Calculated properties

Within PBEsol, the point defect As(Ge) in Ti4Co7Ge6 (titanium cobalt germanide) (Im-3m) (1-in-12 replacement) is found to have an electronic DOS in a window of about ±0.4 eV centered on the Fermi energy of 0.805 states/eV per atom.
The neutral point defect Ba(i) in AtBaH (P4/nmm) (supercell size: 24 atoms) was studied in HSE06, where its calculated widest band gap in the vicinity of the Fermi level equals 2.746 eV, its calculated E_LUMO − E_HOMO equals 0.000 eV, its total magnetic moment per cell equals 2 μB and its largest atomic spin magnetic moment equals 0.146 μB.
Rh substituting for Co in Mg2Co3CuO8 (R3m) (1 in 6) was studied in r²SCAN, where its calculated widest band gap in the vicinity of the Fermi level equals 0.667 eV and its calculated E_LUMO − E_HOMO equals 0.022 eV.
Sn2Ge5 (P-1) was studied in optB86b-vdW, where its electronic DOS in a window of about ±0.4 eV centered on the Fermi energy equals 0.086 states/eV per atom.